Formula, Space group, Case, Functional, Remark, Solute–vacancy binding enthalpy at 0 K (positive when the pair is bound) [eV]
Ru2Al3, I4/mmm, "Y migration by the vacancy mechanism, on Al's site, paired with a vacancy of Al", r2SCAN, not checked against measurements, 0.43
HfC, Fm-3m, "Mn migration by the vacancy mechanism, on C's site, paired with a vacancy of C", r2SCAN, not checked against measurements, 0.22
RhSi, Pnma, "vacancy-assisted Li migration, at a Si lattice site with a paired Si vacancy, cell axes ordered b < a < c", PBEsol on r2SCAN geometries, not checked against measurements, 0.12
Ta2AlC, P63/mmc, "vacancy-assisted Ca migration, from substitutional Ca on the Al sublattice plus an Al vacancy, the most stable pair having Ca on an Ta site", PBEsol on r2SCAN geometries, not checked against measurements; the host rearranges differently round the pair and the lone vacancy, -0.08
TaN, P-6m2, "vacancy-assisted Au migration, substitutional on the N site, paired with V_N", optB86b-vdW on r2SCAN geometries, not checked against measurements; may not be converged with the cell's size; the host rearranges differently round the pair and the lone vacancy, 1.14
IrAl, Pm-3m, "vacancy-assisted Mo migration, substitutional on the Al site, paired with V_Al", r2SCAN, not checked against measurements; the ideal crystal is unstable in this method, 0.14
IrSi, Pnma, "vacancy-assisted W migration, at an Ir lattice site with a paired Ir vacancy, cell axes ordered b < a < c", RPBE on r2SCAN geometries, not checked against measurements, 0.09
V2AlC, P63/mmc, "vacancy-assisted Ag migration, substitutional on the Al site, paired with V_Al", optB86b-vdW on r2SCAN geometries, not checked against measurements, -0.07
Nb2N, P-31m, "vacancy-assisted Ir migration, substitutional on the Nb site, paired with V_Nb", r2SCAN, not checked against measurements, 0.54
Pd2Si, P-62m, "vacancy-assisted Cd migration, substitutional on the Pd site, paired with V_Pd", RPBE on r2SCAN geometries, not checked against measurements, 0.05
ZrB2, P6/mmm, "vacancy-assisted Na migration, substitutional on the Zr site, paired with V_Zr", PBEsol on r2SCAN geometries, "not checked against measurements; may not be converged with the cell's size; a lower, disordered structure isn't counted", -0.48
TaSi2, P6222, "vacancy-assisted Ir migration, substitutional on the Si site, paired with V_Si", PBEsol on r2SCAN geometries, not checked against measurements, 0.31
Ti2N, P42/mnm, "vacancy-assisted Ga migration, substitutional on the Ti site, paired with V_Ti", optB86b-vdW on r2SCAN geometries, not checked against measurements; the host rearranges differently round the pair and the lone vacancy, 0.48
NbB2, P6/mmm, "Zr migration by the vacancy mechanism, on Nb's site, paired with a vacancy of Nb", optB86b-vdW on r2SCAN geometries, not checked against measurements, 0.02
TiSi2, Cmcm, "Re migration by the vacancy mechanism, on Ti's site, paired with a vacancy of Ti, axes a < c < b", optB86b-vdW on r2SCAN geometries, not checked against measurements, 0.32
MoC, P-6m2, "Ir migration by the vacancy mechanism, on C's site, paired with a vacancy of C", optB86b-vdW on r2SCAN geometries, not checked against measurements; may not be converged with the cell's size; the host rearranges differently round the pair and the lone vacancy, 1.25